Computed values

1. Σ59 (7-13)[11-2] symmetric tilt grain boundary in rock-salt TaC: PBEsol with spin–orbit coupling + Landauer transport (remark: the same calculation in r2SCAN missed its lab check on pure metals' clean boundaries) specific resistance 1.33 fΩ m², ⟨R⟩, average electron reflection probability 58.2 %, area-normalized Landauer conductance 0.4361 ×10¹⁵ S/m²
2. the bcc W(110) / 6 atomic planes of Ta-terminated anti-CdI2-type Ta2N(0001) / bcc W(110) junction, listed from the bottom up, matched at 9:8:9 surface cells, strained by up to 2.1%, close-packed rows parallel: LAK + Landauer transport (remark: the same calculation in r2SCAN missed its lab check on sharp joins of pure metals; an idealized interface) specific resistance 2.49 fΩ m², ⟨R⟩, average electron reflection probability 63.2 %, area-normalized Landauer conductance 0.2532 ×10¹⁵ S/m²
3. hcp-Zr (32-52) twin GB: LAK + Landauer transport (remark: the same calculation in r2SCAN missed its lab check; may include another fault beside the boundary; a lower structure may exist; may depend on the cell's size) specific resistance 2.34 fΩ m², ⟨R⟩, average electron reflection probability 52.8 %, area-normalized Landauer conductance 0.2259 ×10¹⁵ S/m²
4. hcp Ru(0001) / 7 atomic planes of Ta-terminated rock-salt TaN(111) / 3 atomic planes of hcp Ru(0001) / fcc Cu(111) junction, listed from the bottom up, matched at 12:9:12:13 surface cells, strained by up to 1.4%, each crystal's close-packed rows turned from the last one's by 30° then 30° then 16°: PBEsol + Landauer transport (remark: the same calculation in r2SCAN missed its lab check on sharp joins of pure metals; an idealized interface; a lower structure may exist) specific resistance 2.06 fΩ m², mean probability of electron backscattering into the lower Ru for incidence from that side 79.2 %, mean electron reflectivity seen from the upper Cu 67.8 %, area-normalized Landauer conductance 0.3568 ×10¹⁵ S/m²
5. (20-23)[1-210] symmetric tilt GB in hcp Ru: PBEsol + Landauer transport (remark: the same calculation in r2SCAN missed its lab check) specific resistance 0.494 fΩ m², ⟨R⟩, average electron reflection probability 45.6 %, area-normalized Landauer conductance 0.9229 ×10¹⁵ S/m²
6. Σ3 asymmetric tilt grain boundary in face-centred cubic copper that joins an (55-4) plane to an (-1-18) plane about the [1-10] tilt axis: PBEsol + Landauer transport (remark: the same calculation in r2SCAN missed its lab check) specific resistance 0.118 fΩ m², average reflection probability R for electrons incident from the (55-4) grain 11.3 %, average reflection probability R for electrons incident from the (-1-18) grain 12.1 %, area-normalized Landauer conductance 0.9888 ×10¹⁵ S/m²
7. (10-11)[1-210] symmetric tilt GB in hcp Hf: PBEsol + Landauer transport (remark: the same calculation in r2SCAN missed its lab check) specific resistance 1.84 fΩ m², ⟨R⟩, average electron reflection probability 49.7 %, area-normalized Landauer conductance 0.2697 ×10¹⁵ S/m²
8. twin boundary on (411) in C11b MoSi<sub>2</sub>: LAK + Landauer transport (remark: the same calculation in r2SCAN missed its lab check on pure metals' clean boundaries; sensitive to the cell, as the crystal has few channels) specific resistance 42.5 fΩ m², ⟨R⟩, average electron reflection probability 81.5 %, area-normalized Landauer conductance 0.01915 ×10¹⁵ S/m²
9. asymmetric 50.1° grain boundary (2 -3 0)/(-2 8 -7) (Σ39) in fcc Rh: LAK + Landauer transport (remark: the same calculation in r2SCAN missed its lab check; a form of nearly equal energy has another resistance) specific resistance 0.426 fΩ m², average reflection probability R for electrons incident from the (2 -3 0) grain 50.3 %, average reflection probability R for electrons incident from the (-2 8 -7) grain 49.4 %, area-normalized Landauer conductance 1.171 ×10¹⁵ S/m²
10. hcp Ru(0001) / Ti-terminated NaCl-structure TiN(111) / hcp Ru(0001) heterostructure, the TiN being 7 atomic planes thick, listed from the bottom up, matched at 9:7:9 surface cells, strained by up to 1.6%, each crystal's close-packed rows turned from the last one's by 19° then 19°: PBEsol + Landauer transport (remark: the same calculation in r2SCAN missed its lab check on sharp joins of pure metals; an idealized interface) specific resistance 2.05 fΩ m², ⟨R⟩, average electron reflection probability 77.7 %, area-normalized Landauer conductance 0.3796 ×10¹⁵ S/m²
11. the hcp Ru(0001) / MnP-type PdSi(010) junction, listed from the bottom up, matched at 16:3 surface cells, strained by up to 1.6%, each crystal's close-packed rows turned from the last one's by 9°: LAK + Landauer transport (remark: the same calculation in r2SCAN missed its lab check on sharp joins of pure metals; an idealized interface; may not be converged; a lower structure may exist) specific resistance 1.87 fΩ m², mean probability of electron backscattering into the lower Ru for incidence from that side 81.3 %, mean electron reflection probability, upper PdSi side 36.1 %, area-normalized Landauer conductance 0.3135 ×10¹⁵ S/m²
12. Σ31 (7-32)[11-2] symmetric tilt grain boundary in bcc Ta: PBEsol with spin–orbit coupling + Landauer transport (remark: the same calculation in r2SCAN missed its lab check) specific resistance 0.615 fΩ m², ⟨R⟩, average electron reflection probability 52.2 %, area-normalized Landauer conductance 0.8491 ×10¹⁵ S/m²
13. all-bcc Mo(110)/W(110)/Mo(110) junction with 4 atomic layers of W, listed from the bottom up, strained by up to 0.4%, close-packed rows parallel: PBEsol + Landauer transport (remark: the same calculation in r2SCAN missed its lab check on sharp joins of pure metals; an idealized interface) specific resistance 0.306 fΩ m², ⟨R⟩, average electron reflection probability 26.8 %, area-normalized Landauer conductance 0.8738 ×10¹⁵ S/m²
14. Ir(111)/MoSi<sub>2</sub>(110) heterointerface (fcc Ir, C11b MoSi<sub>2</sub>), listed from the bottom up, matched at 3:1 surface cells, strained by up to 2.2%, close-packed rows parallel: PBEsol + Landauer transport (remark: the same calculation in r2SCAN missed its lab check on sharp joins of pure metals; an idealized interface; sensitive to the cell, as the crystal has few channels) specific resistance 12.1 fΩ m², mean probability of electron backscattering into the lower Ir for incidence from that side 96.9 %, mean electron reflection probability, upper MoSi<sub>2</sub> side 50.7 %, area-normalized Landauer conductance 0.06093 ×10¹⁵ S/m²
15. fcc Rh(111)/Os<sub>2</sub>Al<sub>3</sub>-type Ru<sub>2</sub>Al<sub>3</sub>(110) interface, listed from the bottom up, matched at 15:3 surface cells, strained by up to 1.5%, each crystal's close-packed rows turned from the last one's by 25°: r2SCAN + Landauer transport (remark: this method missed its lab check on sharp joins of pure metals; an idealized interface; it has moments that may be an artifact) specific resistance 1.93 fΩ m², mean probability of electron backscattering into the lower Rh for incidence from that side 85.6 %, mean electron reflection probability, upper Ru<sub>2</sub>Al<sub>3</sub> side 38.0 %, area-normalized Landauer conductance 0.3201 ×10¹⁵ S/m²
16. (332)[1-10] symmetric tilt grain boundary in θ-CuAl2: LAK + Landauer transport (remark: the same calculation in r2SCAN missed its lab check on pure metals' clean boundaries; may include another fault beside the boundary) specific resistance 0.479 fΩ m², ⟨R⟩, average electron reflection probability 31.0 %, area-normalized Landauer conductance 0.6463 ×10¹⁵ S/m²
17. Co substituting for Si at the asymmetric 61.9° grain boundary (1 -5 5)/(-7 -1 1) (Σ17) in fluorite CoSi2, lowest arrangement found, 1.98 antisite atoms per nm²: LAK + Landauer transport (remark: the same calculation in r2SCAN missed its lab check on pure metals' clean boundaries; may depend on the cell's size; without spin, though a magnetic state lies lower; may not be converged) specific resistance 3.15 fΩ m², average reflection probability R for electrons incident from the (1 -5 5) grain 71.5 %, average reflection probability R for electrons incident from the (-7 -1 1) grain 71.1 %, area-normalized Landauer conductance 0.2266 ×10¹⁵ S/m²
18. Σ21 (4-21)[11-2] symmetric tilt grain boundary in bcc W: r2SCAN + Landauer transport (remark: this method missed its lab check; may not be converged) specific resistance 1.47 fΩ m², ⟨R⟩, average electron reflection probability 55.5 %, area-normalized Landauer conductance 0.3766 ×10¹⁵ S/m²
19. (21-31) twinning boundary in the WC-type phase of TaN: r2SCAN + Landauer transport (remark: this method missed its lab check on pure metals' clean boundaries; sensitive to the cell, as the crystal has few channels) specific resistance 47.9 fΩ m², ⟨R⟩, average electron reflection probability 61.9 %, area-normalized Landauer conductance 0.01293 ×10¹⁵ S/m²
20. fcc Cu(111) / Zr-terminated CrB-type ZrSi(010) junction, listed from the bottom up, matched at 15:6 surface cells, strained by up to 1.5%, close-packed rows parallel: PBEsol + Landauer transport (remark: the same calculation in r2SCAN missed its lab check on sharp joins of pure metals; an idealized interface) specific resistance 3.89 fΩ m², mean probability of electron backscattering into the lower Cu for incidence from that side 84.8 %, mean electron reflection probability, upper ZrSi side 46.7 %, area-normalized Landauer conductance 0.1689 ×10¹⁵ S/m²
21. MnP-structured NiSi(010) on both sides of 7 O atoms per square nanometre, listed from the bottom up, close-packed rows parallel: LAK + Landauer transport (remark: the same calculation in r2SCAN missed its lab check on sharp joins of pure metals; an idealized interface) specific resistance 3.05 fΩ m², ⟨R⟩, average electron reflection probability 62.9 %, area-normalized Landauer conductance 0.2059 ×10¹⁵ S/m²
22. bcc Mo(110) / AlAu2-terminated P21/m AuAl(101) junction, listed from the bottom up, matched at 13:3 surface cells, strained by up to 1.7%, each crystal's close-packed rows turned from the last one's by 6°: PBEsol with spin–orbit coupling + Landauer transport (remark: the same calculation in r2SCAN missed its lab check on sharp joins of pure metals; an idealized interface; may not be converged; a lower structure may exist) specific resistance 2.28 fΩ m², mean probability of electron backscattering into the lower Mo for incidence from that side 75.6 %, mean electron reflection probability, upper AuAl side 53.8 %, area-normalized Landauer conductance 0.2832 ×10¹⁵ S/m²
23. the Σ57 (227)[1-10] symmetric tilt grain boundary in CsCl-type RhAl: PBEsol + Landauer transport (remark: the same calculation in r2SCAN missed its lab check on pure metals' clean boundaries) specific resistance 2.41 fΩ m², ⟨R⟩, average electron reflection probability 52.3 %, area-normalized Landauer conductance 0.2172 ×10¹⁵ S/m²
24. fcc Cu(111) / bcc W(110) junction, listed from the bottom up, matched at 9:7 surface cells, strained by up to 1.3%, each crystal's close-packed rows turned from the last one's by 7°: PBEsol + Landauer transport (remark: the same calculation in r2SCAN missed its lab check; an idealized interface) specific resistance 2.52 fΩ m², mean probability of electron backscattering into the lower Cu for incidence from that side 74.6 %, mean electron reflectivity seen from the upper W 68.2 %, area-normalized Landauer conductance 0.2829 ×10¹⁵ S/m²